formula  space group  case  method  remark  result
NpS₂Cl₂  No. 12  -  HSE06 hybrid DFT  -  theoretical 1L band gap 2.21 eV
monoclinic HfO₂  -  carbon dopant on an oxygen site complexed with a fluorine interstitial defect  PBE0  C_O–F_i(+1) can rearrange into a lower defect; C_O–F_i can rearrange into a lower defect  charge-state transition level (+/0) referenced to the VBM 3.59 eV
ZnSe₂O₅  No. 60  chlorine dopant on an oxygen site, Wyckoff site 4c, atomic coordinates 0, 0.43, 0.25  r2SCAN with HSE06 band edges  further charges may be stable  free-to-bound emission linewidth at 300 K (hole capture in charge state -1) 0.61 eV
4H-AlN  -  cobalt dopant on an aluminum site, 2b position, fractional coordinates 1/3, 2/3, 0.25  r2SCAN with HSE06 band edges  -  number of unpaired electrons (q = +2) 0.00; number of unpaired electrons (q = +1) 5; number of unpaired electrons (q = 0) 4; number of unpaired electrons (q = -1) 3
YCo₂In  No. 51  (100) surface, outermost layer YCoIn, subsurface Co  r2SCAN meta-GGA  -  workfunction 3.69 eV
FeGa₅  No. 140  (101) surface, outermost layer a half-occupied layer of Ga, subsurface Ga  r2SCAN meta-GGA  -  magnetic moment within the atomic spheres of the uppermost Fe atoms 2.41 Bohr magnetons
B19 TiPd  Pmma  (101) surface, ending in half a plane of Pd over Ti  r2SCAN meta-GGA  -  workfunction 4.03 eV
Gd0.875Y0.125VO3  Pnma  random alloy  HSE06 hybrid DFT  -  theoretical E_gap 2.35 eV
P₂S₇  No. 14  (010) surface, outermost layer S, subsurface S, S, S and S  r2SCAN+rVV10  -  outward shift δz of outer S atoms with respect to mid-slab 0.01 Å
Ca2Bi2O5  P21/c  neutral Bi vacancy, Bi-rich  r2SCAN meta-GGA  -  unrelaxed defect formation energy 6.93 eV; net magnetic moment change Δμ 1 Bohr magnetons
hexagonal BN  -  boron–nitrogen divacancy  r2SCAN meta-GGA  the host may rearrange around v_B–v_N(+2); the host may rearrange around v_B–v_N(+1)  charge-state transition level (2+/+) referenced to the VBM -0.45 eV
BaMg(CO3)2  R-3  O vacancy  HSE06 hybrid DFT  -  charge-state transition level (2+/+) referenced to the VBM 2.20 eV; charge-state transition level (2+/+) under the CBM 4.06 eV; charge-state transition level (+/0) referenced to the VBM 2.53 eV; donor ionization energy (+/0) 3.73 eV; acceptor ionization energy (0/-) 5.61 eV; charge-state transition level (0/-) under the CBM 0.65 eV
orthorhombic W₂C  -  dilute Rh impurity  r2SCAN meta-GGA  it replaces W; with a chemical potential of 0.0 eV for the replaced atom  solution enthalpy referenced to the pure solute element 0.75 eV
C-type Sc₂O₃  -  nitrogen dopant on an oxygen site  HSE06 hybrid DFT  further charges may be stable  zero-phonon line (ZPL) for electron capture at q = 0 3.50 eV; Franck–Condon shift for electron capture at charge 0 1.10 eV; mean energy of the phonons coupled to electron capture by a center of charge 0 63 meV; Huang–Rhys factor (lower bound) for electron capture in the 0 charge state 17.3; classical energy barrier to non-radiative electron capture by the defect in charge state 0 1.32 eV; vertical emission energy for radiative electron capture by the 0 state 2.40 eV
Tl2Cu2Hf3Se8  C2/m  (001) surface, ending in Se over Hf and Se, from the bulk band edges  HSE06 hybrid DFT  -  VBM depth below vacuum 5.69 eV
ordered Ga₀.₅Al₁.₅O₃  No. 148  silicon dopant on an aluminum site, Wyckoff 6c, x = 0, y = 0, z = 0.32, in the chemical potential limit that most favors the defect  r2SCAN with HSE06 band edges  -  defect formation energy at the valence band maximum (q = +1) -2.73 eV; defect formation energy at the valence band maximum (q = -1) 10.12 eV